Computed values

tetragonal Ca₃Hf₂Te₇ in I4/mmm
functional: HSE06 hybrid DFT
computed band gap: 0.00 eV

Zr2WTe6 in C2/m
functional: r2SCAN+rVV10
density of states within about 0.2 eV of the Fermi level: 0.661 states/eV per atom

In7P4As3 in R3m, R3m order with 29% unlike pairs
functional: r2SCAN+rVV10
remark: doubtful: it includes the strain energy of another functional's geometry
energy of formation: -0.35 eV/atom

rhombohedral GeMo₃Nb₃Pb in R3, +1% uniaxial strain along [0001]
functional: GGA-PBEsol
density of states within about 0.2 eV of the Fermi level: 0.442 states/eV per atom
energy relative to the unstrained cell: 1.154 meV/atom
uniaxial stress, positive in tension: 2.170 GPa